DFT-r2SCAN gives FeNi3Si2 (P-6m2) a formation energy of -0.34 eV/atom.

HSE06+D3 gives Ti2Br5Cl (Amm2) a volume of 29.3 Å³/atom.

revTPSS predicts that MnRhPdGa (F-43m) (remark: doubtful: it includes the strain energy of another functional's geometry) has a formation energy of -0.53 eV/atom.

DFT (LDA) predicts that orthorhombic In2Se (Fmm2) (at 3 GPa) has a volume of 23.5 Å³/atom.

WC gives a sheet of PbI2 (+0.5% biaxial strain in its plane) an ionization potential of 6.33 eV.

DFT-HSE06 predicts that Ba2SnTe3 (C2/c) (+0.75% biaxial strain in the (001) plane) has a lattice constant a of 15.42 Å, a lattice constant b of 7.006 Å, a lattice constant c of 9.615 Å, a density of 5.229 g/cm³, a mean distance to the nearest neighbour of 3.242 Å and a shortest distance from Ba to its first shell of neighbours of 3.461 Å.

MS-B86bl gives tetragonal AgInSb (I4mm) (remark: doubtful: it includes the strain energy of another functional's geometry) a formation energy of 0.08 eV/atom.

EV93 predicts that SbH4Br (P4/nmm) has an electron effective mass of 0.67 m_e.

DFT-HSE06 predicts that orthorhombic K2CdSiTe4 (Fmm2) (+2.25% biaxial strain in the (010) plane) has a volume of 34.9 Å³/atom.

DFT-r2SCAN predicts that Fe8Ag (I4/mmm) (no spin) has a density of states within about 0.2 eV of the Fermi level of 1.442 states/eV per atom and an energy relative to the ferromagnetic start of 858.7 meV per Fe atom.

SCAN predicts that Hf3SnO8 (P-4m2) (remark: doubtful: it includes the strain energy of another functional's geometry) has a formation energy of -3.35 eV/atom.

PBEsol+SOC gives tetragonal CaMgCoGa2 (P4/mmm) a magnetic moment of 0.04 μB/atom.

rVV10 predicts that rhombohedral NiSe2 (R-3m) (on the lattice of NiS2) has a computed band gap of 0.00 eV.

rVV10 gives monoclinic CAsF5N2OS2 (P21/c) a computed smallest direct gap of 2.631 eV.

M05-2X gives orthorhombic Cs3Na6SbAs2O12 (I222) a computed band gap of 7.79 eV.

DFT-r2SCAN gives tetragonal RuNi4Al5 (P4/mmm) (+1.5% uniaxial strain along [001], other dimensions held) a mean distance to the nearest neighbour of 2.511 Å, a shortest distance from Ni to its first shell of neighbours of 2.498 Å and a longest distance from Ni to its first shell of neighbours of 2.931 Å.

DFT-PBEsol gives tetragonal ScZrP2 (P4/mmm) a density of states within about 0.2 eV of the Fermi level of 0.340 states/eV per atom and a mean Fermi velocity of 7.018 10⁵ m/s.

EAM (force field) gives monoclinic FeNi8Ag2 (C2/m) a shear modulus (Hill average) of 38.24 GPa, a Young's modulus (Hill average) of 103.6 GPa, a Poisson's ratio (Hill average) of 0.354, a longitudinal speed of sound in a polycrystal of 4.331 km/s, a transverse speed of sound in a polycrystal of 2.059 km/s and an elastic Debye temperature of 297.9 K.

MS-B86bl predicts that tetragonal MoIr5Si4 (P4/mmm) has a formation energy of -0.38 eV/atom.

DFT-r2SCAN gives Cu5Ni3 (Cmmm) a density of 9.295 g/cm³, a mean distance to the nearest neighbour of 2.488 Å, a lattice constant a of 7.070 Å, a lattice constant b of 7.081 Å, a lattice constant c of 3.524 Å and a mean distance from the Cu site to its 12 nearest neighbours of 2.500 Å.

GFN1-xTB (tight binding) gives hexagonal Co3Si (P63/mmc) (-3% uniaxial strain along [1-100]) a volume of 10.4 Å³/atom.

rev-vdW-DF2 predicts that monoclinic C18H10Cl2Bi2 (P21/c) (remark: doubtful: it includes the strain energy of another functional's geometry) has a formation energy of 0.15 eV/atom.

PBEsol+DMFT predicts that orthorhombic RuCo2NiPtAl5 (Amm2) has a largest lasting moment of a d shell in the paramagnet of 0.255 μB, a largest instantaneous moment of a d shell of 1.347 μB and a mass enhancement of the quasiparticles of 1.337.

DFT (LDA) gives tetragonal Ta5Mn4Co (P4/mmm) a magnetic moment of 0.08 μB/atom.

DFT-PBEsol gives M-type LuTaO4 (C2/c) (-0.5% biaxial strain in the (001) plane) a computed smallest direct gap of 3.968 eV.

rVV10 gives triclinic C20H13Br2As (P-1) a formation energy of -0.03 eV/atom.

DFT-HSE06 gives TaFeN4 (P21212) a density of states within about 0.4 eV of the Fermi level of 0.301 states/eV per atom.

PET-OMat-S (machine-learned potential) gives trigonal SnPt4S7Se3 (P3m1) (remark: doubtful: it includes the strain energy of another functional's geometry) a formation energy of -0.35 eV/atom.

DFT-HSE06 predicts that orthorhombic Ca2CdSb2 (Cmc21) has a density of 4.816 g/cm³, a mean distance to the nearest neighbour of 2.986 Å, a lattice constant a of 4.643 Å, a lattice constant b of 17.53 Å, a lattice constant c of 7.391 Å and a mean distance from the Ca site to its first shell of neighbours of 3.267 Å.

HISS predicts that tetragonal NbS2 (P42/mnm) has a density of states within about 0.2 eV of the Fermi level of 0.411 states/eV per atom.

DFT-r2SCAN gives rhombohedral La2Co2Pb (R-3m) (on the lattice of La2Co2Ge) a density of states within about 0.2 eV of the Fermi level of 0.868 states/eV per atom.

rev-vdW-DF2 gives cubic CdO (Fm-3m) (+2% biaxial strain in the (001) plane) a density of states within about 0.2 eV of the Fermi level of 0.199 states/eV per atom, a mean Fermi velocity of 2.223 10⁵ m/s, an energy relative to the unstrained cell of 5.850 meV/atom and a mean in-plane stress, positive in tension of 3.477 GPa.